Computed values

formula, space group, method, remark, result
cubic Zn2PdMg, "Fm-3m, cubic", r²SCAN, -, energy of formation -0.37 eV per atom
rhombohedral NaBiTi2O6 (sodium bismuth titanate), "R-3, rhombohedral", r²SCAN, -, energy of formation -2.63 eV per atom
tetragonal SrNaSb, "P4/nmm, tetragonal", r²SCAN+rVV10, -, density 4.04 g/cm³; cohesive energy 2.96 eV/atom
tetragonal PaNaN2, "I4_1/amd, tetragonal", r²SCAN, -, computed least direct gap 2.31 eV
tetragonal NiPS4, "P4_2/mcm, tetragonal", r²SCAN, -, density 2.13 g/cm³; energy above competing phases 94 meV/atom; cohesive energy 3.56 eV/atom
hexagonal InPd, "P6/mmm, hexagonal", r²SCAN+rVV10, -, volume 20.0 Å³ per atom
Ga2Se2S, Cc, r²SCAN+rVV10, -, energy of formation -0.73 eV per atom
tetragonal AlTc2Si2, "I4/mmm, tetragonal", linear response in PBEsol, -, electron-phonon coupling λ 0.71
monoclinic BeMg4Si10O25, "Cc, monoclinic", r²SCAN, without LO-TO splitting, top optical phonon 1250 cm⁻¹
rhombohedral Ni3H5, "R-3m, rhombohedral", r²SCAN, -, density 6.65 g/cm³; energy above competing phases 54 meV/atom; cohesive energy 3.17 eV/atom; states at Fermi level 0.20 per eV per atom
tetragonal ScSiS, "P4/nmm, tetragonal", r²SCAN, -, energy of formation -1.29 eV per atom
H-phase Ti2CS, -, "r²SCAN+rVV10, from the optical spectrum", -, plasma energy of the free electrons 2.76 eV